We ran RPBE on H solute at the (11-21)[1-100] STGB in hcp Ru (number of solute atoms per unit GB area = 1.19 nm⁻²) (remark: the same calculation in r2SCAN missed its lab check; the solute's site lies off the boundary plane) and found that its ΔE_seg of the lowest-energy segregation site vs. the most stable bulk Ru site (negative = favourable) is 0.01 eV.